At the HSE06 on r2SCAN geometries level, Ga-doped SiGe (F-43m, 6.25% of Ge sites substituted, 1.5×10²¹ cm⁻³) (atomically ordered alloy, neutral dopants on a regular lattice, r2SCAN cell of the dopant-free crystal, SOC off) (remark: this method missed its lab check) shows a calculated doped-minus-undoped band gap difference using the host-like band edges of -0.096 eV. At the DFT-r2SCAN level, bulk InAs (F-43m) in which 1.56% of the indium sites are occupied by cadmium (impurity density 2.8×10²⁰ cm⁻³) (periodically arranged neutral impurities, cell dimensions from r2SCAN+rVV10 for the undoped crystal, no spin-orbit interaction) (remark: the same calculation in HSE06 missed its lab check) shows a calculated doped-minus-undoped band gap difference using the host-like band edges of -0.009 eV. According to LAK on r2SCAN geometries, 3C-SiC (F-43m) with Te on 3.7% of the C sites (1.8×10²¹ cm⁻³) (periodic array of neutral dopants, at the undoped r2SCAN lattice, no spin-orbit coupling) (remark: the same calculation in HSE06 missed its lab check; its carriers just fill a band of the ordered array, and might be free in a random alloy) has a calculated doped-minus-undoped band gap difference using the host-like band edges of -0.715 eV. At the LAK on r2SCAN+rVV10 geometries level, WSe<sub>2</sub> (2H polytype, P63/mmc) containing 3.2×10²⁰ Nb atoms per cm³ on 2% of its W lattice sites (layered bulk crystal, periodic neutral dopants, pristine r2SCAN+rVV10 cell, no SOC) (remark: the same calculation in HSE06 missed its lab check) shows a calculated doped-minus-undoped band gap difference using the host-like band edges of -0.026 eV. According to r2SCAN on r2SCAN+rVV10 geometries, 2H-WSe2 (P63/mmc) with Ta on 12.5% of the W sites (2.0×10²¹ cm⁻³) (bulk layered crystal, periodic array of neutral dopants, at the undoped r2SCAN+rVV10 lattice, no spin-orbit coupling) (remark: the same calculation in HSE06 missed its lab check) has a calculated doped-minus-undoped band gap difference using the host-like band edges of -0.091 eV. According to LAK on r2SCAN geometries, 4H-SiC (P63mc) with N on 0.781% of the C sites (3.8×10²⁰ cm⁻³) (periodic array of neutral dopants, site beside 4 Si (hexagonal), at the undoped r2SCAN lattice, site symmetry 3m, no spin-orbit coupling) (remark: the same calculation in HSE06 missed its lab check; another form is close in energy, and other methods may prefer it) has a calculated doped-minus-undoped band gap difference using the host-like band edges of -0.015 eV. At the DFT-r2SCAN level, Se-substituted GaN (P63mc, N-site dopant fraction 1.39%, dopant density 6.1×10²⁰ cm⁻³) (regularly spaced neutral dopants, constrained to the pristine r2SCAN cell, no SO coupling) (remark: the same calculation in HSE06 missed its lab check) shows a calculated doped-minus-undoped band gap difference using the host-like band edges of -0.005 eV. According to LAK on r2SCAN geometries, Ge-doped Si (Fd-3m, 9.2×10²⁰ cm⁻³, 1.85 at.% substitutional Ge) (regularly spaced neutral dopants, constrained to the pristine r2SCAN cell, no SO coupling) (remark: the same calculation in HSE06 missed its lab check) has a calculated doped-minus-undoped band gap difference using the host-like band edges of -0.008 eV. At the DFT-r2SCAN level, heavily titanium-doped β-Ga<sub>2</sub>O<sub>3</sub> (C2/m) with dopants occupying 8.33% of the gallium sites (3.2×10²¹ atoms/cm³) (periodic neutral impurity centers, 6 O in the first coordination shell, pristine r2SCAN lattice vectors, non-SOC calculation) (remark: the same calculation in HSE06 missed its lab check; dopant states pin the Fermi level, so the carrier count is an estimate) shows a calculated doped-minus-undoped band gap difference using the host-like band edges of 0.266 eV. According to LAK on r2SCAN geometries, GaAs (F-43m) with Be on 3.12% of the Ga sites (6.9×10²⁰ cm⁻³) (periodic array of neutral dopants, at the undoped r2SCAN lattice, no spin-orbit coupling) (remark: the same calculation in HSE06 missed its lab check) has a calculated doped-minus-undoped band gap difference using the host-like band edges of 0.014 eV. According to TASK on r2SCAN geometries, P-4m2 Si<sub>3</sub>Ge with 3.8×10²⁰ C atoms/cm³ occupying 3.12% of the Ge positions (atomically ordered alloy, neutral dopants on a regular lattice, r2SCAN cell of the dopant-free crystal, SOC off) (remark: the same calculation in HSE06 missed its lab check) has a calculated doped-minus-undoped band gap difference using the host-like band edges of -0.008 eV. According to LAK on r2SCAN geometries, SiGe (F-43m) with Al on 1.56% of the Si sites (3.7×10²⁰ cm⁻³) (ordered alloy, periodic array of neutral dopants, at the undoped r2SCAN lattice, no spin-orbit coupling) (remark: the same calculation in HSE06 missed its lab check) has a calculated doped-minus-undoped band gap difference using the host-like band edges of -0.041 eV. According to DFT-r2SCAN, 3C-SiC (F-43m) with B on 6.25% of the Si sites (3.0×10²¹ cm⁻³) (periodic array of neutral dopants, at the undoped r2SCAN lattice, no spin-orbit coupling) (remark: the same calculation in HSE06 missed its lab check) has a calculated doped-minus-undoped band gap difference using the host-like band edges of -0.002 eV. At the TASK on r2SCAN geometries level, β-Ga2O3 (C2/m) with Al on 4.17% of the Ga sites (1.6×10²¹ cm⁻³) (periodic array of neutral dopants, site beside 6 O, at the undoped r2SCAN lattice, site symmetry m, no spin-orbit coupling) (remark: the same calculation in HSE06 missed its lab check; another form is close in energy, and other methods may prefer it) shows a calculated doped-minus-undoped band gap difference using the host-like band edges of 0.031 eV. According to LAK on r2SCAN geometries, bulk SiGe (F-43m) in which 1.56% of the silicon sites are occupied by bismuth (impurity density 3.7×10²⁰ cm⁻³) (atomically ordered alloy, neutral dopants on a regular lattice, r2SCAN cell of the dopant-free crystal, SOC off) (remark: the same calculation in HSE06 missed its lab check) has a calculated doped-minus-undoped band gap difference using the host-like band edges of -0.037 eV. According to LAK on r2SCAN geometries, Si-substituted beta-Ga<sub>2</sub>O<sub>3</sub> (C2/m, Ga-site fraction 2.5%, dopant concentration 9.5×10²⁰ cm⁻³) (periodic neutral impurity centers, 4 O in the first coordination shell, pristine r2SCAN lattice vectors, non-SOC calculation) (remark: the same calculation in HSE06 missed its lab check) has a calculated doped-minus-undoped band gap difference using the host-like band edges of -0.009 eV. At the HSE06 on r2SCAN+rVV10 geometries level, MoSe<sub>2</sub> (2H polytype, P63/mmc) containing 6.7×10²⁰ Nb atoms per cm³ on 4.17% of its Mo lattice sites (layered bulk crystal, periodic neutral dopants, pristine r2SCAN+rVV10 cell, no SOC) (remark: this method missed its lab check) shows a calculated doped-minus-undoped band gap difference using the host-like band edges of -0.066 eV. According to DFT-r2SCAN, Si (Fd-3m) with Ga on 3.12% of the Si sites (1.5×10²¹ cm⁻³) (periodic array of neutral dopants, at the undoped r2SCAN lattice, no spin-orbit coupling) (remark: the same calculation in HSE06 missed its lab check) has a calculated doped-minus-undoped band gap difference using the host-like band edges of -0.100 eV. At the HSE06 on r2SCAN geometries level, heavily boron-doped β-Ga<sub>2</sub>O<sub>3</sub> (C2/m) with dopants occupying 8.33% of the gallium sites (3.2×10²¹ atoms/cm³) (periodic neutral impurity centers, 4 O in the first coordination shell, pristine r2SCAN lattice vectors, non-SOC calculation) (remark: this method missed its lab check; other states lie between the host-like edges) shows a calculated doped-minus-undoped band gap difference using the host-like band edges of 0.158 eV. According to LAK on r2SCAN geometries, silicon-doped SnO<sub>2</sub> (space group P42/mnm) with 6.25% of the tin substituted (1.7×10²¹ dopant atoms/cm³) (regularly spaced neutral dopants, constrained to the pristine r2SCAN cell, no SO coupling) (remark: the same calculation in HSE06 missed its lab check) has a calculated doped-minus-undoped band gap difference using the host-like band edges of -0.285 eV. According to LAK on r2SCAN geometries, Se-doped InP (F-43m, 6.25% of P sites substituted, 1.2×10²¹ cm⁻³) (periodically arranged neutral impurities, cell dimensions from r2SCAN+rVV10 for the undoped crystal, no spin-orbit interaction) (remark: the same calculation in HSE06 missed its lab check) has a calculated doped-minus-undoped band gap difference using the host-like band edges of -0.039 eV. At the DFT-r2SCAN level, bulk InP (F-43m) in which 3.7% of the phosphorus sites are occupied by germanium (impurity density 7.3×10²⁰ cm⁻³) (periodically arranged neutral impurities, cell dimensions from r2SCAN+rVV10 for the undoped crystal, no spin-orbit interaction) (remark: the same calculation in HSE06 missed its lab check) shows a calculated doped-minus-undoped band gap difference using the host-like band edges of -0.169 eV. At the DFT-r2SCAN level, heavily niobium-doped β-Ga<sub>2</sub>O<sub>3</sub> (C2/m) with dopants occupying 8.33% of the gallium sites (3.2×10²¹ atoms/cm³) (r2SCAN cell dimensions of the dopant-free crystal, periodic neutral dopants on 6-coordinate sites with O ligands, local point group m, spin-orbit effects excluded) (remark: the same calculation in HSE06 missed its lab check; dopant states pin the Fermi level, so the carrier count is an estimate) shows a calculated doped-minus-undoped band gap difference using the host-like band edges of 0.250 eV. According to LAK on r2SCAN geometries, Ge (Fd-3m) with P on 0.781% of the Ge sites (3.4×10²⁰ cm⁻³) (periodic array of neutral dopants, at the undoped r2SCAN lattice, no spin-orbit coupling, conduction band edge taken at L) (remark: the same calculation in HSE06 missed its lab check) has a calculated doped-minus-undoped band gap difference using the host-like band edges of -0.029 eV.